When a shorted capacitor of tetragonal (P4mm) KNbO3 (001) between V(001) electrodes (16 cation planes thick, ending in NbO2 below and KO above, bcc V strained to fit the film, abrupt single-domain model, polarized away from the top interface, reached by spontaneous reversal from the opposite polarity) is calculated with r2SCAN+rVV10 (remark: not checked against measurements; the electrode is strained by up to 5.8%), the perpendicular strain ε$_⊥$ at the centre of the film, measured from bulk with the same in-plane lattice is 0.3 %.